Calculated properties

Task: estimate the time-dependent r²SCAN result for Sr2MnS3 in Pnma, #62.
Answer: TDDFT principal electron energy-loss peak position 16.7 eV

Q: What does time-dependent LDA give for RaVS3 in Cmc21, #36?
A: The TDDFT principal electron energy-loss peak position is 22.2 eV.

Q: What does time-dependent r²SCAN give for Sc2In in P63/mmc, #194?
A: The TDDFT principal electron energy-loss peak position is 13.3 eV.

Q: What does time-dependent r²SCAN give for Cs2ReCl6 in Fm-3m, #225?
A: The TDDFT principal electron energy-loss peak position is 23.4 eV.

Q: What does time-dependent r²SCAN give for CsCl-type GdAl in Pm-3m?
A: The TDDFT principal electron energy-loss peak position is 14.2 eV.

Q: What does time-dependent r²SCAN give for U2RuC2 in I4/mmm, #139?
A: The TDDFT principal electron energy-loss peak position is 34.7 eV.

Task: estimate the time-dependent r²SCAN result for NiAuBi2 in P-3m1, #164.
Answer: TDDFT principal electron energy-loss peak position 16.8 eV

Q: What does time-dependent r²SCAN give for Mo3Cr2MnB4 in Amm2?
A: The TDDFT principal electron energy-loss peak position is 25.7 eV.

Task: estimate the time-dependent r²SCAN result for ZrRh in Pnma, #62.
Answer: TDDFT principal electron energy-loss peak position 20.2 eV

Q: What does time-dependent r²SCAN give for spinel CdCr2S4 in Fd-3m?
A: The TDDFT principal electron energy-loss peak position is 20.8 eV.

Task: estimate the time-dependent r²SCAN result for Nb3B2 in P4/mbm, #127.
Answer: TDDFT principal electron energy-loss peak position 22.8 eV

Task: estimate the time-dependent r²SCAN result for CaAl2Si2 in P-3m1, #164.
Answer: TDDFT principal electron energy-loss peak position 15.0 eV

Task: estimate the time-dependent r²SCAN result for CdCr4Se8 in F-43m, #216.
Answer: TDDFT principal electron energy-loss peak position 19.6 eV

Task: estimate the time-dependent r²SCAN result for CaV4S8 in F-43m, #216.
Answer: TDDFT principal electron energy-loss peak position 21.2 eV

Q: What does time-dependent r²SCAN give for CaAuCd in Pnma?
A: The TDDFT principal electron energy-loss peak position is 11.8 eV.

Task: estimate the time-dependent r²SCAN result for Fe4Al in I4/m.
Answer: TDDFT principal electron energy-loss peak position 20.9 eV

Q: What does time-dependent r²SCAN give for EuAl2S4 in Fddd, #70?
A: The TDDFT principal electron energy-loss peak position is 18.0 eV.

Task: estimate the time-dependent r²SCAN result for ScB6 in Pm-3m, #221.
Answer: TDDFT principal electron energy-loss peak position 21.5 eV

Task: estimate the time-dependent r²SCAN result for MgC4N2H4Cl2 in Cmmm, #65.
Answer: TDDFT principal electron energy-loss peak position 22.9 eV

Q: What does time-dependent r²SCAN give for CsNb4O5F in P4/mmm, #123?
A: The TDDFT principal electron energy-loss peak position is 24.8 eV.